Simulation summary

| Compound | Space group | Theory | Formation enthalpy [eV per atom] |
|---|---|---|---|
| potassium nickel uranium selenide (KNiUSe₃) | Cmcm, #63 | r2SCAN+rVV10 | -1.3 |
| RbCeSnSe3 | P21/m | r2SCAN+rVV10 | -1.5 |
| cesium thallium magnesium bromide (Cs₂TlMg₂Br₇) | I4/mmm, #139 | r2SCAN+rVV10 | -1.7 |
| cerium actinium nitride (CeAc₄N₅) | I4, #79 | r2SCAN | -1.4 |